Formula	Symmetry	Method	Formation energy [eV per atom]
Au2Be	I4/mmm, tetragonal	HSE06	-0.13
Zn2Sb2O7	C2/m	r2SCAN+D3(BJ)-ATM	-1.45